First-principles data

MgCd3S2Te2 (No. 25), -0.8% biaxial strain parallel to (100) | MS2 | hole mass (harmonic mean over directions): 0.319 m_e
ZrHfSeO5 (No. 6) | rev-vdW-DF2 (remark: doubtful) | hole mass (harmonic mean over directions): 0.615 m_e
C2H8Cl2N4O2Zn (No. 2) | rVV10 | hole mass (harmonic mean over directions): 4.909 m_e
PbCaTeO6 (No. 149), at the lattice parameters of SrPbTeO6 | LDA | hole mass (harmonic mean over directions): 4.580 m_e